Task: estimate the HSE06 hybrid DFT result for Cu3In2 in P-3m1, trigonal.
Answer: density of states within about 0.4 eV of the Fermi level 0.188 states/eV per atom

Task: estimate the HSE06 hybrid DFT result for the Ce_Ti defect in macedonite (lead titanium oxide) (25% Ce-doped).
Answer: lattice constant a 3.898 Å, mean distance from the doped site to its 5 nearest neighbours 2.164 Å and change in volume per atom 8.671 %

Task: estimate the DFT (PBEsol) result for Pd5AgSn3 in P63/mcm, hexagonal.
Answer: density of states within about 0.4 eV of the Fermi level 0.344 states/eV per atom

Q: What does MACE-MPA-0 (machine-learned potential) give for a neutral Ru vacancy in Ba3Ru2ZnO9 in P-3m1 (30-atom cell, from the pure elements)?
A: The formation energy is 5.49 eV.

Task: estimate the HSE03 result for the (10-10) surface of CaMgAl in P-62m (13.5 Å film) (remark: doubtful).
Answer: density of states within about 0.2 eV of the Fermi level 0.509 states/eV per atom

Q: What does r2SCAN meta-GGA give for CaMgTi4O8 in Amm2, orthorhombic?
A: The elastic Debye temperature is 680.1 K.

Task: estimate the HSE06 hybrid DFT result for Ca2LaYIr2Zn2 in C2, monoclinic.
Answer: formation energy -0.50 eV per atom

Q: What does r2SCAN meta-GGA give for the Cd_S⁰ defect (site 1 of 4) in Cd4SnS4Se in R3m, rhombohedral (supercell size: 30 atoms)?
A: The density of states within about 0.4 eV of the Fermi level is 0.203 states/eV per atom.

Task: estimate the WC result for the (010) surface of wolframite-type MgMoO4 in P2/c (5.7 Å film).
Answer: electron affinity 3.58 eV

Q: What does r2SCAN meta-GGA give for TiRhCoZn in F-43m, cubic?
A: The density of states within about 0.2 eV of the Fermi level is 0.163 states/eV per atom and the mean Fermi velocity is 3.880 10⁵ m/s.

Task: estimate the DFT-LDA result for the P_S defect in MoSCl3 in P-1, triclinic (substituted fraction x = 1/8) (remark: doubtful: it includes the strain energy of another functional's geometry).
Answer: substitution energy 0.59 eV

Q: What does r2SCAN meta-GGA give for a neutral O vacancy (site 2 of 4) in MnVP2O8F2 in P-1 (28-atom cell)?
A: The net spin moment of the cell is 10 μB and the largest spin moment on one atom is 3.426 μB.

Q: What does DFT-LDA give for RhPt3 in Pm-3m, cubic?
A: The density of states within about 0.2 eV of the Fermi level is 1.814 states/eV per atom and the mean Fermi velocity is 3.476 10⁵ m/s.

Q: What does GAM give for the V_Ge⁰ defect (site 4 of 4) in La2FeGe4 in Amm2, orthorhombic (35 atoms per supercell, pure elements as reference) (remark: doubtful: it includes the strain energy of another functional's geometry)?
A: The formation energy is 1.33 eV.

Task: estimate the r2SCAN meta-GGA result for Sb substituting for S in stannite Cu2ZnSiS4 in I-42m (1 in 16).
Answer: lattice constant a 5.260 Å, lattice constant c 10.62 Å, mean distance from the doped site to its 4 nearest neighbours 2.514 Å and change in volume per atom 2.577 %

Q: What does HSE06 hybrid DFT give for P substituting for As in Ag3AsS4 in I-42m (1 in 5)?
A: The calculated widest gap near the Fermi level is 1.667 eV and the calculated gap between filled and empty levels is 1.667 eV.

Q: What does LAK give for TaTiRu4Rh2Al4 in I4mm, tetragonal (remark: doubtful: it includes the strain energy of another functional's geometry)?
A: The energy of mixing from TiRu2RhAl2 and TaRu2RhAl2 in the P4mm structure is -16.36 meV/atom.

Q: What does r2SCAN meta-GGA give for the V_Ni⁰ defect (next to 2 Mn, 4 Ni and 6 Pt) in MnPt4Ni5 in P4/m, tetragonal (supercell size: 30 atoms)?
A: The density of states within about 0.4 eV of the Fermi level is 0.904 states/eV per atom, the spin polarisation near the Fermi level is -45.09 %, the net spin moment of the cell is 26.53 μB and the largest spin moment on one atom is 3.798 μB.

Task: estimate the DFT (PBEsol) result for the (110) facet of Mg3TaPd4 in P4/mmm, tetragonal (slab thickness = 8.3 Å).
Answer: work function 4.18 eV

Task: estimate the rev-vdW-DF2 result for Ti3Nb13 in Amm2, orthorhombic.
Answer: density of states within about 0.4 eV of the Fermi level 1.514 states/eV per atom

Q: What does optPBE-vdW give for the P_O defect (site 1 of 3) in a sheet of AsO2 (arsenic dioxide) (substituted fraction x = 1/16) (remark: doubtful)?
A: The electron affinity is 6.51 eV.

Task: estimate the DFT (PBEsol) result for SrFeN2 in P21/c, monoclinic.
Answer: density of states within about 0.4 eV of the Fermi level 0.587 states/eV per atom, shear modulus (Hill average) 30.80 GPa, Young's modulus (Hill average) 84.08 GPa, Poisson's ratio (Hill average) 0.365, longitudinal speed of sound in a polycrystal 5.322 km/s and transverse speed of sound in a polycrystal 2.454 km/s

Task: estimate the HSE06 hybrid DFT result for the (010) facet of PbBiO2F in P21/m, monoclinic (slab thickness = 7.7 Å).
Answer: surface energy 0.22 J/m²

Q: What does r2SCAN+SOC give for the Pb_V defect in B2 VRu (substituted fraction x = 1/16) (remark: doubtful: it includes the strain energy of another functional's geometry)?
A: The substitution energy is 1.92 eV.

Task: estimate the r2SCAN+SOC result for Ba2TaAs3 in Cmcm, orthorhombic (remark: doubtful: it includes the strain energy of another functional's geometry).
Answer: formation energy -1.11 eV per atom

Q: What does DFT (PBEsol) give for a neutral H interstitial in Cs2IrPdO6 in P-3m1 (30-atom cell, from the pure elements) (remark: not the ground state)?
A: The formation energy is -0.99 eV.

Task: estimate the r2SCAN meta-GGA result for a neutral O vacancy (site 3 of 6) in K2Cu3Se4O12 in P-1 (42-atom cell, from the pure elements).
Answer: formation energy 2.09 eV

Q: What does HSE03 give for the V_La⁰ defect (next to 1 Ga, 3 La and 2 Si) in La8Ga2Si in P-1, triclinic (supercell size: 33 atoms)?
A: The density of states within about 0.4 eV of the Fermi level is 0.884 states/eV per atom.

Task: estimate the SevenNet-l3i5 (machine-learned potential) result for Pd8CuAuIn6 in I4/mmm, tetragonal.
Answer: volume 17.4 Å³ per atom

Task: estimate the DFT-LDA result for the Pt_Sb defect in SnSb2Te4 in R-3m, rhombohedral (substituted fraction x = 1/8) (remark: doubtful: it includes the strain energy of another functional's geometry).
Answer: substitution energy 0.37 eV

Q: What does rVV10 give for the V_Ag⁰ defect (site 2 of 2) in AgSAsO in P21, monoclinic (32 atoms per supercell, pure elements as reference) (remark: doubtful: it includes the strain energy of another functional's geometry)?
A: The formation energy is 0.67 eV.

Task: estimate the r2SCAN meta-GGA result for the Co_Ru defect in Mg2RuPt9 in P4/mmm, tetragonal (substituted fraction x = 1/4).
Answer: lattice constant a 3.918 Å, lattice constant c 11.78 Å and mean distance from the doped site to its 12 nearest neighbours 2.754 Å